Computed values

Crystal; Space group; Case; Functional; Result
Sc-Zr compound Sc5Zr3; Amm2, #38; -; r2SCAN; "mass per unit volume 4.29 g/cm³; signed distance to the hull of all other phases (positive above) 26 meV atom⁻¹; cohesive energy Ec 4.63 eV/atom; density of states at the Fermi level 1.32 per eV per atom"
Li-Hf-Ru-Bi compound LiHf2RuBi2; P4/mmm, #123; -; r2SCAN; "mass per unit volume 11.21 g/cm³; cohesive energy Ec 4.57 eV/atom; density of states at the Fermi level 0.51 per eV per atom"
Ir-Hg-Sn-Bi compound Ir9HgSn8Bi2; P-3m1, #164; -; r2SCAN; total magnetic moment per atom 0.0 μB per atom
HfTa3C4; Pm-3m; -; a learned potential, on slabs that it relaxed and DFT didn't; "area-weighted surface energy of the Wulff shape (MLIP-relaxed slabs, no DFT relaxation) 2.07 J/m^2; relative area of the predominant {hkl} family on the equilibrium crystal shape (ECS), from MLIP-optimized slabs without DFT reoptimization 100 %; Wulff shape flatness (MLIP-relaxed slabs, no DFT relaxation) 1; elongation of the equilibrium crystal shape from slabs relaxed with a machine-learned potential rather than DFT 1; Wulff shape sphericity (MLIP-relaxed slabs, no DFT relaxation) 0.81"
KTl3F4 (potassium thallium fluoride); P4/nmm, #129; (112) slab; r2SCAN+rVV10; γ_surf 0.3 J/m^2
ordered Ta0.5Nb0.5Si2; P6422, #181; -; r2SCAN; "mass per unit volume 7.38 g/cm³; signed distance to the hull of all other phases (positive above) 0 meV atom⁻¹; cohesive energy Ec 6.01 eV/atom; density of states at the Fermi level 0.32 per eV per atom"
4H(b)-tantalum(IV) selenide; -; -; r2SCAN+D4; formation energy per atom -0.9 eV/atom
V3Rh2B4 (vanadium rhodium boride); Immm, #71; -; r2SCAN; "rigidity modulus 148 GPa; E 374 GPa"